DFT results

At the DFT-r2SCAN level, HoK₃Si₂O₇ (P6₃/mcm, hexagonal) shows a vibrational free energy (50 K) of 70 meV/atom, a vibrational free energy (100 K) of 68 meV/atom, a vibrational free energy (200 K) of 56 meV/atom, a vibrational free energy (298 K) of 37 meV/atom, a vibrational free energy (600 K) of -58 meV/atom and a vibrational free energy (1000 K) of -238 meV/atom. At the DFT-r2SCAN level, GaNd₃O₆ (Cmc2₁, orthorhombic) shows a vibrational free energy (50 K) of 57 meV/atom, a vibrational free energy (100 K) of 55 meV/atom, a vibrational free energy (200 K) of 45 meV/atom, a vibrational free energy (298 K) of 26 meV/atom, a vibrational free energy (600 K) of -70 meV/atom and a vibrational free energy (1000 K) of -254 meV/atom. At the r2SCAN+rVV10 level, C6H4HgN4S2 (C2/c) shows a vibrational free energy (50 K) of 158 meV/atom, a vibrational free energy (100 K) of 156 meV/atom, a vibrational free energy (200 K) of 145 meV/atom, a vibrational free energy (298 K) of 129 meV/atom, a vibrational free energy (600 K) of 55 meV/atom and a vibrational free energy (1000 K) of -86 meV/atom. At the r2SCAN+rVV10 level, InScBa₂S₅ (Cmc2₁, orthorhombic) shows a vibrational free energy (50 K) of 33 meV/atom, a vibrational free energy (100 K) of 29 meV/atom, a vibrational free energy (200 K) of 9 meV/atom, a vibrational free energy (298 K) of -20 meV/atom, a vibrational free energy (600 K) of -154 meV/atom and a vibrational free energy (1000 K) of -390 meV/atom. According to DFT-r2SCAN, pyrochlore Y₂Ge₂O₇ has a vibrational free energy (50 K) of 72 meV/atom, a vibrational free energy (100 K) of 71 meV/atom, a vibrational free energy (200 K) of 64 meV/atom, a vibrational free energy (298 K) of 50 meV/atom, a vibrational free energy (600 K) of -27 meV/atom and a vibrational free energy (1000 K) of -184 meV/atom. According to DFT-r2SCAN, triclinic V₂Sr₂O₇ has a vibrational free energy (50 K) of 68 meV/atom, a vibrational free energy (100 K) of 66 meV/atom, a vibrational free energy (200 K) of 54 meV/atom, a vibrational free energy (298 K) of 35 meV/atom, a vibrational free energy (600 K) of -61 meV/atom and a vibrational free energy (1000 K) of -241 meV/atom. According to DFT-r2SCAN, Zn4BeS5 (I-4m2) has a vibrational free energy (50 K) of 45 meV/atom, a vibrational free energy (100 K) of 43 meV/atom, a vibrational free energy (200 K) of 29 meV/atom, a vibrational free energy (298 K) of 6 meV/atom, a vibrational free energy (600 K) of -104 meV/atom and a vibrational free energy (1000 K) of -308 meV/atom. According to DFT-r2SCAN, InGeNbO₆ (P4₂nm, tetragonal) has a vibrational free energy (50 K) of 72 meV/atom, a vibrational free energy (100 K) of 71 meV/atom, a vibrational free energy (200 K) of 63 meV/atom, a vibrational free energy (298 K) of 49 meV/atom, a vibrational free energy (600 K) of -30 meV/atom and a vibrational free energy (1000 K) of -189 meV/atom. According to r2SCAN+U, NiPtO3 (R-3) has a vibrational free energy (50 K) of 72 meV/atom, a vibrational free energy (100 K) of 71 meV/atom, a vibrational free energy (200 K) of 63 meV/atom, a vibrational free energy (298 K) of 49 meV/atom, a vibrational free energy (600 K) of -30 meV/atom and a vibrational free energy (1000 K) of -189 meV/atom. According to DFT-r2SCAN, PtMgSr₃O₆ (R3̄c, rhombohedral) has a vibrational free energy (50 K) of 57 meV/atom, a vibrational free energy (100 K) of 55 meV/atom, a vibrational free energy (200 K) of 44 meV/atom, a vibrational free energy (298 K) of 25 meV/atom, a vibrational free energy (600 K) of -70 meV/atom and a vibrational free energy (1000 K) of -254 meV/atom. According to DFT-r2SCAN, Lu₂C₃N₆ (R3̄c, rhombohedral) has a vibrational free energy (50 K) of 108 meV/atom, a vibrational free energy (100 K) of 106 meV/atom, a vibrational free energy (200 K) of 96 meV/atom, a vibrational free energy (298 K) of 80 meV/atom, a vibrational free energy (600 K) of -1 meV/atom and a vibrational free energy (1000 K) of -158 meV/atom. According to DFT-r2SCAN, V₃CsO₈ (P2₁/m, monoclinic) has a vibrational free energy (50 K) of 73 meV/atom, a vibrational free energy (100 K) of 71 meV/atom, a vibrational free energy (200 K) of 60 meV/atom, a vibrational free energy (298 K) of 42 meV/atom, a vibrational free energy (600 K) of -48 meV/atom and a vibrational free energy (1000 K) of -222 meV/atom.